{"compound": "Pt4Sr2GeSi3", "space_group": "P-4m2, tetragonal", "method": "DFT (r2SCAN)", "interband ε2 (3 eV)": 6.6, "interband ε2 (5 eV)": 5.8}
{"compound": "RhScY", "space_group": "P21/m, monoclinic", "method": "DFT (r2SCAN)", "absorption of a small sphere in water (400 to 700 nm) [μm²/μm³]": 16, "absorption of a small sphere in water (700 to 1350 nm) [μm²/μm³]": 6.0}
{"compound": "VMgGe", "space_group": "P4/nmm, tetragonal", "method": "DFT (r2SCAN)", "plasma frequency [eV]": 0.82, "rms Fermi velocity [×10⁵ m/s]": 2.24, "resistivity times mean free path [×10⁻¹⁶ Ω m²]": 174, "lowest plasma frequency [eV]": 0.71, "highest plasma frequency [eV]": 1.02, "resistivity times mean free path along best axis [×10⁻¹⁶ Ω m²]": 114}
{"compound": "PuPaTl2S4", "space_group": "P2/m, monoclinic", "method": "r²SCAN+rVV10", "electrons per atom (filled shells, Pu 6d)": 1.9, "electrons per atom (filled shells, Pu 5f)": 5.5, "band centre from the Fermi level (filled shells, Pu 5f) [eV]": -0.90, "electrons per atom (filled shells, S 3p)": 4.4, "band centre from the Fermi level (filled shells, S 3p) [eV]": -4.03}